First-principles data

CaBi₂O₆ (2-1-12) surface [P-31m] by DFT (r2SCAN) => surface energy 0.91 J m⁻²
SbAs3 [Cm], (401) surface by r²SCAN+rVV10 (remark: may be polar) => surface energy 0.51 J m⁻²
CeSn₃O₈ (010) surface [P2/c] by DFT (r2SCAN) => surface energy 1.24 J m⁻²
CsHfReN₄ (0001) surface [P-3] by r²SCAN+rVV10 => surface energy 0.30 J m⁻²
InAlS₃ (10-12) surface [P31c] by r²SCAN+rVV10 (remark: perhaps lowered by a distortion) => surface energy 0.64 J m⁻²
Li2PtAl [F-43m], (110) surface by DFT (r2SCAN) => surface energy 1.11 J m⁻²
Au₃Al₈ (021) surface [Cmmm] by DFT (r2SCAN) => surface energy 1.08 J m⁻²
Pr3RhTe4 [I-42d], (103) surface by r²SCAN+rVV10 => surface energy 0.87 J m⁻²